Sr3PtAl2InSn2 in Amm2, orthorhombic; DFT-r2SCAN; lattice constant a 4.646 angstrom; lattice parameter b 13.06 angstrom; unit cell dimension c 7.734 angstrom; ρ_calc 6.114 g/cm3; nearest-neighbor distance averaged over all atoms 2.968 angstrom
BaZn2Bi2 in I4/mmm, tetragonal; DFT-PBEsol; heat of formation -0.41 eV atom⁻¹
Cd3Hg2SSe4 in R3m, -1% uniaxial strain along [0001]; DFT-r2SCAN; average transverse strain 0.315 %
CoCuAl2 in Imm2, orthorhombic; MACE-MPA-0 (machine-learned potential); heat of formation -0.24 eV atom⁻¹
HfCr4Al3 in P4/mmm; MACE-MPA-0 (machine-learned potential); Voigt–Reuss–Hill shear modulus 66.73 GPa; Young's modulus E in the Hill approximation 164.9 GPa; elastic stiffness constant C11 167.0 GPa; elastic stiffness constant C12 82.62 GPa; elastic stiffness constant C13 73.41 GPa; elastic stiffness constant C33 146.1 GPa
WVS2Te2 in P-6m2, hexagonal, ferromagnetic configuration; rev-vdW-DF2; average volume per atom 20.7 Å³ per atom
Hf5TaGeC3 in P3m1, trigonal; r2SCAN+rVV10; D(E) averaged from about 0.2 eV below to about 0.2 eV above EF 0.441 states/eV per atom
Li14MnCuO9 in P3, trigonal; PBEsol+DMFT; computed band gap Eg 0.00 eV